Computed values

Crystal  Space group  Case  Method  avg. 1NN radial relaxation around the defect (+ outward, − inward) [Å]  Maximum displacement of a host atom from its unrelaxed position [Å]
Sr2Bi2O2Te3  C2/m  neutral Te vacancy (4-fold site), 27-atom cell  DFT-r2SCAN  -0.291  0.432